Calculated properties

* reduced-density amorphous InGaZnO4 (ρ = 5.24 g cm⁻³), Zn atom (neighbours O at 1.85, 1.92, 2.02 and 2.19 Å; nearest metal Zn at 2.76 Å; 2.3 Å from the defect) at an O vacancy (charge +2; the missing O was bonded to 2 In and 2 Zn; nearest metals In at 2.0 Å, Zn at 2.2 Å, Zn at 2.3 Å, Ga at 3.4 Å and Ga at 3.8 Å): HSE06 ΔSCF on r2SCAN geometries (remark: not checked against measurements; a learned potential made the glass; includes a lasting rearrangement of the glass; without the cell's charged background, about 0.2 eV higher per unit of positive charge) Zn 2p chemical shift in binding energy, referenced to the average of all Zn sites in the defect-free film 0.86 eV
* amorphous In-Zn oxide (In:Zn = 1:5), Zn atom (neighbours O at 1.92, 1.97, 1.99 and 2.02 Å; nearest metal Zn at 2.71 Å; 2.52 Å from the defect) at interstitial H (charge +1; as a hydroxyl; nearest metals Zn at 2.4 Å, Zn at 2.4 Å, Zn at 2.4 Å, Zn at 2.5 Å and Zn at 2.5 Å): r2SCAN ΔSCF (remark: not checked against measurements; a learned potential made the glass; without the cell's charged background, about 0.2 eV higher per unit of positive charge) Zn 2p chemical shift in binding energy, referenced to the average of all Zn sites in the defect-free film 0.05 eV
* all-amorphous SiO2-on-InGaZnO4 stack, Zn atom (bonded to 4 O at 1.92 to 2.00 Å; 2.4 Å from the defect's centre; 0.4 Å into the amorphous InGaZnO4 from the interface) at an O vacancy with added 2 H (charge +2; 1.0 Å into the amorphous SiO2 from the interface) in a stack: HSE06 ΔSCF (remark: atoms' shifts narrowly missed their lab check; one small model of the interface; includes a wider rearrangement of the stack) Zn 2p XPS peak shift toward higher binding energy from the average position inside the amorphous InGaZnO4 before the defect is introduced 0.62 eV
* a-InGaZnO (In:Ga:Zn = 2:3:1), Zn atom (neighbours O at 1.90, 1.92, 1.96 and 2.09 Å; nearest metal Ga at 2.99 Å), no defects, quench #1: r2SCAN ΔSCF (remark: not checked against measurements; a learned potential made the glass) Zn 2p chemical shift in binding energy, referenced to the average of all Zn sites in the defect-free film 0.15 eV
* amorphous Ga-Zn oxide (Ga:Zn = 1:1), Zn atom (with a share of the trapped electrons; neighbours O at 1.87, 1.91 and 2.28 Å; nearest metal Ga at 2.51 Å; 1.9 Å from the defect) at an O vacancy holding one H (charge -1; as H on metal; the missing O was bonded to 2 Ga and 2 Zn; nearest metals Ga at 1.5 Å, Ga at 1.6 Å, Zn at 1.9 Å, Zn at 2.4 Å and Zn at 2.9 Å): HSE06 ΔSCF on r2SCAN geometries (remark: not checked against measurements; a learned potential made the glass; metals trap two of the electrons, and in HSE06 such forms are almost never as stable as charge +1; without the cell's charged background, about 0.2 eV higher per unit of positive charge) Zn 2p chemical shift in binding energy, referenced to the average of all Zn sites in the defect-free film -0.23 eV
* a-InGaZnO (In:Ga:Zn = 2:1:1), Zn atom (neighbours O at 1.92 and 1.93 Å; H at 1.64 and 1.65 Å; nearest metal In at 2.85 Å; 1.54 Å from the defect) at an O vacancy holding two H (charge 0; as two H on metals; the missing O was bonded to 1 In, 1 Ga and 1 Zn; nearest metals Zn at 1.5 Å, Ga at 2.0 Å, In at 2.2 Å, Ga at 2.8 Å and Zn at 3.7 Å): r2SCAN ΔSCF (remark: not checked against measurements; a learned potential made the glass) Zn 2p chemical shift in binding energy, referenced to the average of all Zn sites in the defect-free film 0.38 eV
* a-InGaZnO (In:Ga:Zn = 2:1:2), Zn atom (with a share of the trapped electrons; neighbours O at 2.01, 2.14 and 2.16 Å; nearest metal In at 2.66 Å; 2.72 Å from the defect) at interstitial H (charge -1; as a hydroxyl; nearest metals Zn at 2.5 Å, In at 2.6 Å, Ga at 2.6 Å, Zn at 2.6 Å and Zn at 2.7 Å): HSE06 ΔSCF on r2SCAN geometries (remark: not checked against measurements; a learned potential made the glass; it may ionize in a larger cell; metals trap two of the electrons, and in HSE06 such forms are almost never as stable as charge +1; without the cell's charged background, about 0.2 eV higher per unit of positive charge) Zn 2p chemical shift in binding energy, referenced to the average of all Zn sites in the defect-free film 0.17 eV
* amorphous In-Zn oxide (In:Zn = 1:1), Zn atom (neighbours O at 2.01, 2.01, 2.03 and 2.05 Å; H at 1.78 Å; nearest metal Zn at 2.72 Å; 1.78 Å from the defect) at interstitial H (charge -1; as H on metal; nearest metals Zn at 1.8 Å, In at 1.9 Å, Zn at 2.0 Å, Zn at 3.0 Å and In at 3.1 Å): HSE06 ΔSCF on r2SCAN geometries (remark: not checked against measurements; a learned potential made the glass; it may ionize in a larger cell; usually not the lowest form at this charge; without the cell's charged background, about 0.2 eV higher per unit of positive charge) Zn 2p chemical shift in binding energy, referenced to the average of all Zn sites in the defect-free film -0.45 eV
* amorphous In-Ga-Zn oxide (In:Ga:Zn = 1:3:2), Zn atom (neighbours O at 1.91, 1.94, 1.96 and 2.32 Å; nearest metal Ga at 2.82 Å; 2.35 Å from the defect) at interstitial H (charge +1; as a hydroxyl; nearest metals Zn at 2.4 Å, Zn at 2.5 Å, Ga at 2.6 Å, Zn at 2.7 Å and In at 2.7 Å): LAK ΔSCF on r2SCAN geometries (remark: not checked against measurements; a learned potential made the glass; without the cell's charged background, about 0.2 eV higher per unit of positive charge) Zn 2p chemical shift in binding energy, referenced to the average of all Zn sites in the defect-free film 0.66 eV
* rutile SnO2 (space group P42/mnm), N on O's site next to Zn on Sn's site, charge +3, atom: Zn with 4 O at 1.85 to 2.13 Å, part of the defect: HSE06 ΔSCF on r2SCAN geometries (remark: such values missed their lab check, which had only other elements) Zn 2p BE shift referenced to the zinc-on-tin defect with charge -2 2.58 eV
* a-InGaZnO (In:Ga:Zn = 4:2:3), Zn atom (with a share of the trapped electrons; neighbours O at 1.92, 2.01 and 2.09 Å; nearest metal In at 2.65 Å; 4.87 Å from the defect) at interstitial H (charge -1; as a hydroxyl; nearest metals In at 2.6 Å, In at 2.8 Å, Zn at 2.8 Å, In at 2.9 Å and Zn at 3.0 Å): r2SCAN ΔSCF (remark: not checked against measurements; a learned potential made the glass; it may ionize in a larger cell; metals trap two of the electrons, and in HSE06 such forms are almost never as stable as charge +1; without the cell's charged background, about 0.2 eV higher per unit of positive charge) Zn 2p chemical shift in binding energy, referenced to the average of all Zn sites in the defect-free film -0.18 eV
* amorphous Ga-Zn-O with Ga:Zn = 2:1, Zn atom (neighbours O at 1.92, 1.98 and 2.08 Å; H at 1.75 Å; nearest metal Zn at 2.95 Å; 1.75 Å from the defect) at an O vacancy holding one H (charge -1; as H on metal; the missing O was bonded to 2 Ga and 2 Zn; nearest metals Ga at 1.1 Å, Ga at 1.7 Å, Zn at 2.5 Å, Ga at 3.2 Å and Zn at 3.4 Å): LAK ΔSCF on r2SCAN geometries (remark: not checked against measurements; a learned potential made the glass; metals trap two of the electrons, and in HSE06 such forms are almost never as stable as charge +1; includes a lasting rearrangement of the glass; without the cell's charged background, about 0.2 eV higher per unit of positive charge) Zn 2p chemical shift in binding energy, referenced to the average of all Zn sites in the defect-free film 0.01 eV
* amorphous Ga-Zn-O with Ga:Zn = 5:1, random atom, defect-free: r2SCAN ΔSCF (remark: not checked against measurements; a learned potential made the glass) shift in Zn 2p core-electron binding energy (ΔCEBE) from the Zn average of the film without defects, maximum of 4 sites -0.14 eV, intersite spread in the chemical shift of the Zn 2p photoelectron binding energy (1σ, 4 sites) 0.18 eV
* a-InGaZnO (In:Ga:Zn = 1:1:2), Zn atom (with a share of the trapped electrons; neighbours O at 1.95, 2.01 and 2.03 Å; nearest metal In at 2.53 Å; 1.66 Å from the defect) at an O vacancy (charge 0; the missing O was bonded to 2 In and 2 Zn; nearest metals Zn at 1.7 Å, In at 2.2 Å, In at 2.6 Å, Zn at 3.0 Å and Ga at 3.1 Å): LAK ΔSCF on r2SCAN geometries (remark: not checked against measurements; a learned potential made the glass) Zn 2p chemical shift in binding energy, referenced to the average of all Zn sites in the defect-free film -0.33 eV
* a-InGaZnO (In:Ga:Zn = 3:1:2), Zn atom (neighbours O at 1.98, 2.00, 2.09 and 2.33 Å; H at 1.67 Å; nearest metal Ga at 2.99 Å; 1.67 Å from the defect) at an O vacancy holding one H (charge -1; as H on metal; the missing O was bonded to 2 In, 1 Ga and 1 Zn; nearest metals Ga at 1.9 Å, Zn at 1.9 Å, In at 2.1 Å, In at 2.3 Å and In at 3.7 Å): LAK ΔSCF on r2SCAN geometries (remark: not checked against measurements; a learned potential made the glass; metals trap two of the electrons, and in HSE06 such forms are almost never as stable as charge +1; without the cell's charged background, about 0.2 eV higher per unit of positive charge) Zn 2p chemical shift in binding energy, referenced to the average of all Zn sites in the defect-free film 0.25 eV
* a-InGaZnO (In:Ga:Zn = 2:2:1), Zn atom (neighbours O at 1.92, 1.93 and 2.05 Å; H at 1.64 Å; nearest metal In at 3.03 Å; 1.64 Å from the defect) at interstitial H (charge -1; as H on metal; nearest metals Zn at 1.6 Å, In at 1.9 Å, In at 3.0 Å, Zn at 3.3 Å and Zn at 3.3 Å): LAK ΔSCF on r2SCAN geometries (remark: not checked against measurements; a learned potential made the glass; usually not the lowest form at this charge; includes a lasting rearrangement of the glass; without the cell's charged background, about 0.2 eV higher per unit of positive charge) Zn 2p chemical shift in binding energy, referenced to the average of all Zn sites in the defect-free film -0.22 eV
* ZnO (zinc oxide), Si_{Zn}–Cu_{Zn} complex, charge +1, atom: Zn with 4 O at 1.98 to 2.00 Å and 1 Cu at 2.70 Å, 2.7 Å from the defect: HSE06 ΔSCF on r2SCAN geometries (remark: such values missed their lab check, which had only other elements) Zn 2p core-level binding energy shift from the defect-free crystal 0.18 eV
* amorphous Ga-Zn-O with Ga:Zn = 1:5, Zn atom (neighbours O at 1.89, 1.93 and 1.99 Å; H at 1.81 Å; nearest metal Zn at 3.01 Å; 1.76 Å from the defect) at an O vacancy holding one H (charge -1; as H on metal; the missing O was bonded to 4 Zn; nearest metals Zn at 1.8 Å, Zn at 1.8 Å, Zn at 2.2 Å, Zn at 2.7 Å and Zn at 3.3 Å): HSE06 ΔSCF on r2SCAN geometries (remark: not checked against measurements; a learned potential made the glass; metals trap two of the electrons, and in HSE06 such forms are almost never as stable as charge +1; without the cell's charged background, about 0.2 eV higher per unit of positive charge) Zn 2p chemical shift in binding energy, referenced to the average of all Zn sites in the defect-free film 0.29 eV
* amorphous In-Ga-Zn oxide (In:Ga:Zn = 1:3:6), Zn atom (neighbours O at 1.92, 2.00 and 2.02 Å; H at 1.61 Å; nearest metal Zn at 2.88 Å; 1.61 Å from the defect) at interstitial H (charge -1; as H on metal; nearest metals Zn at 1.6 Å, Zn at 1.6 Å, In at 2.7 Å, Zn at 3.1 Å and Zn at 3.2 Å): r2SCAN ΔSCF (remark: not checked against measurements; a learned potential made the glass; usually not the lowest form at this charge; includes a lasting rearrangement of the glass; without the cell's charged background, about 0.2 eV higher per unit of positive charge) Zn 2p chemical shift in binding energy, referenced to the average of all Zn sites in the defect-free film 0.13 eV
* amorphous In-Zn oxide (In:Zn = 1:3), Zn atom (with a share of the trapped electrons; neighbours O at 1.99, 2.04 and 2.05 Å; nearest metal Zn at 2.37 Å; 2.03 Å from the defect) at interstitial H (charge -1; as a hydroxyl; nearest metals Zn at 2.0 Å, Zn at 2.2 Å, Zn at 2.6 Å, In at 2.6 Å and Zn at 2.7 Å): HSE06 ΔSCF on r2SCAN geometries (remark: not checked against measurements; a learned potential made the glass; it may ionize in a larger cell; metals trap two of the electrons, and in HSE06 such forms are almost never as stable as charge +1; without the cell's charged background, about 0.2 eV higher per unit of positive charge) Zn 2p chemical shift in binding energy, referenced to the average of all Zn sites in the defect-free film -0.55 eV
* a-InGaZnO (In:Ga:Zn = 3:2:1), Zn atom (neighbours O at 1.92, 1.94, 2.04 and 2.13 Å; nearest metal Ga at 3.02 Å), no defects, quench #2: LAK ΔSCF on r2SCAN geometries (remark: not checked against measurements; a learned potential made the glass) Zn 2p chemical shift in binding energy, referenced to the average of all Zn sites in the defect-free film 0.25 eV
* a-InGaZnO (In:Ga:Zn = 1:1:4), Zn atom (with a share of the trapped electrons; neighbours O at 1.98, 2.01 and 2.09 Å; nearest metal Zn at 2.57 Å; 4.43 Å from the defect) at interstitial H (charge -1; as a hydroxyl; nearest metals Zn at 2.5 Å, Zn at 2.5 Å, Zn at 2.5 Å, Zn at 2.6 Å and Zn at 3.1 Å): LAK ΔSCF on r2SCAN geometries (remark: not checked against measurements; a learned potential made the glass; metals trap two of the electrons, and in HSE06 such forms are almost never as stable as charge +1; without the cell's charged background, about 0.2 eV higher per unit of positive charge) Zn 2p chemical shift in binding energy, referenced to the average of all Zn sites in the defect-free film 0.03 eV